Compound	Space group	System	Theory	Remark	Result
diamond cubic elemental silicon	Fd-3m	Mg_i, charge state +2	r2SCAN	such values missed their lab check; one k-point can split like atoms by about 0.3 eV; the frozen core may make Si's shifts 10 to 20% too large	initial-state EB(defective) − EB(pristine) for Si 2p, averaged over 4 atoms 2.5 Å from the defect center 1.05 eV; initial-state EB(defective) − EB(pristine) for Si 2p, averaged over 6 atoms 2.8 Å from the defect center 0.89 eV; initial-state EB(defective) − EB(pristine) for Si 2p, averaged over 5 atoms 4.5 Å from the defect center 0.53 eV
β-trisilicon tetranitride	P63/m	Zn_Si, charge state -2	r2SCAN	such values missed their lab check; the frozen core may make Si's shifts 10 to 20% too large	initial-state EB(defective) − EB(pristine) for Si 2p, averaged over 2 atoms 2.9 Å from the defect center -1.47 eV; initial-state EB(defective) − EB(pristine) for Si 2p, averaged over 3 atoms 3.0 Å from the defect center -1.42 eV; initial-state EB(defective) − EB(pristine) for Si 2p, averaged over 3 atoms 3.1 Å from the defect center -1.44 eV
alpha-quartz silicon dioxide	P3221	Y_Si, charge state -1	r2SCAN	such values missed their lab check; the frozen core may make Si's shifts 10 to 20% too large	initial-state Si 2p core-level binding energy shift relative to the pristine crystal for an atom 3.2 Å from the defect center -1.43 eV; initial-state EB(defective) − EB(pristine) for Si 2p, averaged over 3 atoms 3.3 Å from the defect center -1.49 eV
4H-SiC	P63mc	Si on C's site next to interstitial O, 4H polytype, charge +2, on the C site with 4 Si at 1.88 to 1.90 Å	r2SCAN	such values missed their lab check; the frozen core may make Si's shifts 10 to 20% too large	initial-state Si 2p core-level binding energy shift relative to the pristine crystal for an atom 0.9 Å from the defect center 0.86 eV; initial-state Si 2p core-level binding energy shift relative to the pristine crystal for an atom 1.9 Å from the defect center 1.80 eV; Si 2p binding energy shift from the defect-free crystal in the initial-state approximation, for one atom 2.4 Å from the defect centre (lower value of 2 site types at this distance) 0.39 eV; initial-state ΔEB(Si 2p) w.r.t. perfect crystal (one atom at r = 2.4 Å from defect center, higher-valued of 2 site types at this r) 1.45 eV; initial-state Si 2p core-level binding energy shift relative to the pristine crystal for an atom 2.5 Å from the defect center 0.25 eV; Si 2p binding energy shift from the defect-free crystal in the initial-state approximation, for one atom 3.3 Å from the defect centre (lower value of 2 site types at this distance) 0.92 eV